Calculated properties

## (Li, Nb)-codoped w-GaN with Li on 12.5% and Nb on 12.5% of cation sites, unstressed, disorder represented by a single Ga36Li6Nb6N48 quasirandom cell
HSE06 results
remark: not checked against measurements
stiffened longitudinal acoustic velocity along c: 6.25 km s⁻¹